First-principles data

compound & system & theory & remark & isotropic component of the ¹⁷⁷Hf hyperfine tensor [MHz] & dipolar ¹⁷⁷Hf hyperfine coupling constant T (A∥ = a$_{iso}$ + 2T) [MHz] \\
\hline
baddeleyite-type HfO$_{2}$ & nearest-neighbor Zr$_{Hf}$–Si$_{Hf}$ pair, charge +1, spin 1/2, about C1 symmetry, nucleus: Hf with 7 O at 2.02 to 2.39 Å, 2.07 Å from the atom with the most spin & HSE06 & the isotropic part lacks core polarization & -22.9 & -0.99 \\